Calculations on Pt2ZnPb2 (P-3m1) with TM yield a volume of 21.3 Å³/atom.
Calculations on Zn3InAlSe6 (R3) with HSE06 yield a lattice constant a of 6.972 Å, a lattice constant c of 19.66 Å, a density of 4.886 g/cm³, a mean distance to the nearest neighbour of 2.429 Å, a shortest distance from Zn to its first shell of neighbours of 2.393 Å and a longest distance from Zn to its first shell of neighbours of 2.536 Å.
With SevenNet-l3i5 (machine-learned potential), we obtain for Mg2Hf2Pt4SbAs3 (C2) (-1.6% biaxial strain parallel to (001)) a volume of 19.9 Å³/atom.
With WC, we obtain for TaVP2O10 (P4mm) (at 6 GPa) a calculated smallest direct gap of 1.790 eV.
With r2SCAN+SOC, we obtain for Co2NiGa (P4/mmm) a net magnetic moment of 0.81 μB/atom.
Calculations on Ba2IrO6 (Fm-3m) (+3% biaxial strain parallel to (110)) with r2SCAN+SOC yield a volume of 15.7 Å³/atom.
Calculations on C10H3Br2Cl2IN2 (P1) (at a pressure of 1 GPa) with HISS yield a calculated band gap of 4.32 eV.
Calculations on AgCu2Al (P4/mmm) with PBEsol yield a formation energy of -0.10 eV/atom.
With PBEsol+SOC, we obtain for Na2ScTiO4 (P2/m) a net magnetic moment of 0.12 μB/atom.
With rev-vdW-DF2, we obtain for PtSi2O4 (P21/c) ([100] axis strained uniaxially by -1%) an energy relative to the unstrained cell of 1.078 meV/atom and a uniaxial stress, positive in tension of -3.034 GPa.
With HSE06+D3, we obtain for Ge3As2Sb (C2/m) (+3% biaxial strain in the (001) plane) a volume of 26.9 Å³/atom.
With rSCAN, we obtain for YMoN3 (Ama2) a volume of 14.6 Å³/atom.
With BEEF-vdW, we obtain for ordered Hf0.5Ti0.5S2 (C2/m) a mean electron effective mass of 0.62 m_e.
With MACE-MPA-0 (machine-learned potential), we obtain for Ba2CoOsO6 (Fm-3m) (remark: not the ground state) a volume of 13.9 Å³/atom.
Calculations on ZrSi3 (Pm-3m) with LDA yield a bulk modulus of 126 GPa.
Calculations on CdMnSSe (Pmm2) with LDA yield a net magnetic moment of 1.24 μB/atom.